DFT results

When a free-standing (110) slab of polar orthorhombic (Pca21) ZrO2 with 8 cation layers (polar axis c, at -3% biaxial strain, bare) is calculated with r²SCAN+rVV10 (remark: not checked against measurements), the in-plane stress along the cell's 4.93 Å edge (of the equally strained bulk crystal, positive if tensile) is -12.08 GPa, the in-plane stress perpendicular to the cell's 4.93 Å edge (of the equally strained bulk crystal, positive if tensile) is -14.50 GPa and the in-plane shear stress magnitude along the cell's 4.93 Å edge (of the equally strained bulk crystal) is 0.02 GPa. When a free-standing (010) slab of monoclinic (P21/c) HfO2 with 6 cation layers (at -3% biaxial strain, bare) is calculated with r²SCAN+rVV10 (remark: not checked against measurements), the in-plane stress along the cell's 4.93 Å edge (of the equally strained bulk crystal, positive if tensile) is -9.23 GPa, the in-plane stress perpendicular to the cell's 4.93 Å edge (of the equally strained bulk crystal, positive if tensile) is -8.42 GPa, the in-plane shear stress magnitude along the cell's 4.93 Å edge (of the equally strained bulk crystal) is 3.05 GPa, the surface stress along the cell's 4.93 Å edge (positive if tensile) is -1.73 N/m, the surface stress perpendicular to the cell's 4.93 Å edge (positive if tensile) is 0.70 N/m and the magnitude of the shear surface stress along the cell's 4.93 Å edge is 0.23 N/m.